Calculated properties

When a Ga atom (bonded to 4 O; 2.67 Å from the defect) at interstitial H (charge -1; as a hydroxyl; nearest metals Ga at 2.7 Å, In at 2.8 Å, In at 2.8 Å, Zn at 2.9 Å and In at 2.9 Å) in amorphous-phase InGaZnO₄ is calculated with HSE06 on r2SCAN geometries (remark: such values missed their lab check; a learned potential made the glass; it may ionize in a larger cell; metals trap two of the electrons, and in HSE06 such forms are almost never as stable as charge +1), the C_Q(⁷¹Ga) is 19.3 MHz.

When gaseous PMe2(OtBu) (name: (tert-butoxy)dimethylphosphine) is calculated with binary-encounter-Bethe (BEB) theory on Hartree-Fock orbitals with an ωB97M-V threshold (remark: not checked against measurements), the k_iz (Maxwellian, T_e = 2 eV) is 5.6e-16 m³/s, the k_iz (Maxwellian, T_e = 3 eV) is 4e-15 m³/s, the k_iz (Maxwellian, T_e = 5 eV) is 2.5e-14 m³/s and the k_iz (Maxwellian, T_e = 10 eV) is 1.4e-13 m³/s.

When a free-standing 3.99 nm thick (110) film of CoAl (space group Pm-3m) (20 atomic layers, 300 K, current along [001]) is calculated with DFT-PBEsol (remark: not checked against measurements), the ballistic conductance per unit width at E − E_F = -0.2 eV is 25.3 G₀/nm, the ballistic conductance per unit width at E − E_F = -0.1 eV is 24.5 G₀/nm, the ballistic conductance per unit width at E − E_F = +0.1 eV is 31.0 G₀/nm and the ballistic conductance per unit width at E − E_F = +0.2 eV is 40.9 G₀/nm.

When N on Si's site next to Pt on Si's site in diamond cubic Si (space group Fd-3m) (charge +1, C3v symmetry) is calculated with RPBE at r2SCAN's lattice, the ⟨d(N–Si)⟩ (defect N, 3 neighbors, 64-site cell) is 1.926 Å.

We ran r2SCAN ΔSCF on r2SCAN+rVV10 geometries on a surface Ru atom (bonded to 9 Ru, and to Al and C of the adsorbate; 0.1 Å above the adsorbate-free surface's top heavy atom; one of 2 alike) beside intact adsorbed AlMe2Cl on bare Ru(0001) surface (surface coverage 0.99 nm⁻²) (remark: its lab check passed, but had no case like this; at best metastable, as a reacted form is lower) and found that its Ru 3d5/2 binding energy (referenced to the Fermi level, calibrated to one measured line) is 279.70 eV, its Ru 3d5/2 binding energy shift relative to the substrate peak is -0.30 eV, its Ru 3d5/2 CLS in the initial-state approximation, relative to the substrate peak is -0.28 eV and its core-hole screening contribution to the Ru 3d5/2 BE shift relative to the substrate signal is -0.02 eV.

We ran r2SCAN+rVV10 on the ligand transfer F* + GeCl4 → Cl* + GeFCl3, which hands Cl to a top Zr atom (originally bonded to 5 F and 3 O) on F-covered monoclinic ZrO₂(-111), 18.0 F atoms/nm² (A = 1.33 nm² per surface cell) (remark: not checked against measurements; the starting site has a lower form; the surface is metastable, as it has a lower form) and found that its adsorption energy before reaction (negative if bound) is -0.48 eV, its ΔE_r from isolated reactants to desorbed products is 0.48 eV, its energy of the adsorbed product state with respect to the separated reactants is 0.28 eV and its desorption energy of the volatile product is 0.19 eV.

We ran r2SCAN on r2SCAN+rVV10 geometries on a Cl atom (in CH3AlCl; bonded to Al; accepting an H bond from O) of reacted AlMe2Cl (split into CH3AlCl (on O) and CH3 (on Si)) on SiO₂ (amorphous, dried, strained and exposed Si, free OH: 1.4/nm²) (surface coverage 0.69 nm⁻²) (remark: one small patch, and a learned potential made the glass; the surface is metastable, as it has a lower form; other products may be lower) and found that its net Bader charge of the chlorine atom in the ground state is -0.80 e, its Bader atomic charge q(Cl) in the core-hole final state, hole charge counted is 0.02 e and its gain in QTAIM electron population of the adsorbate due to the core hole (exaggerates the charge transfer) is 0.10.

When a C atom (bonded to O and 2 C, and to W of the surface) of intact adsorbed acetylacetone (enol) on bare W(110) surface (surface coverage 0.88 nm⁻²) is calculated with r2SCAN ΔSCF on r2SCAN+rVV10 geometries (remark: its lab check passed, but had no case like this), the C 1s binding energy (referenced to the Fermi level, calibrated to one measured line) is 285.99 eV.